{"compound": "Sm2BeGa2O7", "space_group": "P-421m", "system": "(111) surface", "method": "r²SCAN", "remark": "may be polar", "surface energy [J/m²]": 1.39}
{"compound": "(001)-oriented tetragonal Sc15N17 surface", "space_group": "I4mm", "method": "r²SCAN+rVV10", "remark": "may be polar", "surface energy [J/m²]": 1.52}
{"compound": "(120)-oriented orthorhombic Ta2NiRhB2 surface", "space_group": "Pmn2_1", "system": "non-spin-polarized", "method": "r²SCAN", "surface energy [J/m²]": 2.71}
{"compound": "(11-1)-oriented monoclinic ordered Tl3CdBr1.5Cl3.5 surface", "space_group": "Cm", "method": "r²SCAN+rVV10", "surface energy [J/m²]": 0.28}
{"compound": "rhombohedral Cd2SiO4 (cadmium orthosilicate)", "space_group": "R-3", "system": "(11-20)-oriented surface", "method": "r²SCAN+rVV10", "surface energy [J/m²]": 0.95}
{"compound": "(310)-oriented antiperovskite Ni3GaN surface", "system": "non-spin-polarized", "method": "r²SCAN", "surface energy [J/m²]": 1.39}
{"compound": "Co3Al5O12", "space_group": "R3", "system": "(01-18) surface, no spin", "method": "r²SCAN", "remark": "may be polar", "surface energy [J/m²]": 2.56}
{"compound": "hexagonal Na3As (sodium arsenide)", "space_group": "P6_3/mmc", "system": "(10-10)-oriented surface", "method": "r²SCAN+rVV10", "remark": "may be polar", "surface energy [J/m²]": 0.72}
{"compound": "(0001)-oriented rhombohedral Lu2Cu2O2(OH)SeS surface", "space_group": "R-3m", "method": "r²SCAN+D4", "surface energy [J/m²]": 0.25}
{"compound": "orthorhombic Cu(NO3)2 (copper(II) nitrate)", "space_group": "Fdd2", "system": "(111)-oriented surface", "method": "r²SCAN+U+rVV10", "remark": "may be polar", "surface energy [J/m²]": 0.31}
{"compound": "(10-14)-oriented rhombohedral Pt4ZnGa4Si3 surface", "space_group": "R3m", "method": "r²SCAN", "surface energy [J/m²]": 1.00}
{"compound": "CdGa2SiP4", "space_group": "Pmn21", "system": "(120) surface", "method": "r²SCAN+rVV10", "surface energy [J/m²]": 0.88}